DFT results

formula	system	functional	remark	isotropic ¹¹⁹Sn hyperfine coupling constant A_iso [MHz]	anisotropic ¹¹⁹Sn hyperfine coupling constant b (A∥ = a + 2b) [MHz]
cassiterite (tin dioxide)	Tc(Sn) center, charge 0, spin 3/2, about D2h symmetry, nucleus: Sn with 6 O at 2.06 to 2.07 Å, 3.71 Å from the atom with the most spin, mean of 4 alike, the higher in isotropic coupling's size of 2 such	DD-PBE0 on HSE06 geometries	the isotropic part lacks core polarization	-35.2	-1.43